First-principles data

Formula	Space group	System	Method	Remark	Highest Γ-point phonon frequency [1/cm]
Co2AgNi2Al5	Amm2	-	PET-OMat-S (machine-learned potential)	without LO-TO splitting	378
Ga2PAs	P3m1	at the lattice parameters of In2PAs	DFT-PBEsol	without LO-TO splitting	280
Ba2CdS3	P-3m1	-	SevenNet-0 (machine-learned potential)	without LO-TO splitting	239
BaPdGa6	P4/mmm	-	PET-OMAD-S (machine-learned potential)	without LO-TO splitting	215